Q: What does DFT (r2SCAN) give for a vanadium dopant on a Si site in stannite ZnCu2SiTe4 (space group I-42m) (1 in 4)?
A: The substitution energy E_sub is -0.36 eV.